Calculated properties

compound	symmetry	method	result
MnRu2Se5	Cmc21	r²SCAN+rVV10	density 7.32 g/cm³; energy above competing phases 55 meV/atom; cohesive energy 4.38 eV/atom; states at Fermi level 0.03 per eV per atom
Gd2VO5	Pnma	r²SCAN+U	density 6.72 g/cm³; energy above competing phases -3 meV/atom
Pt2IrO6	C2/m, no. 12	r2SCAN	density 11.26 g/cm³; energy above competing phases 42 meV/atom; cohesive energy 4.64 eV/atom; states at Fermi level 0.16 per eV per atom
Mn2VS4	P-1, no. 2	r²SCAN+rVV10	density 3.95 g/cm³; energy above competing phases 12 meV/atom; cohesive energy 4.54 eV/atom